{"compound": "pyrite-type platinum diphosphide", "space_group": "Pa-3", "method": "DFT (r2SCAN)", "average second-order on-site IFC of Pt atoms [N/m]": 332, "average second-order on-site IFC of P atoms [N/m]": 271}
{"compound": "rhombohedral In3AlO6", "space_group": "R-3", "method": "DFT (r2SCAN)", "first moment of the normalized indium partial phonon density of states [cm-1]": 179, "first moment of the normalized aluminum partial phonon density of states [cm-1]": 397, "first moment of the normalized oxygen partial phonon density of states [cm-1]": 452}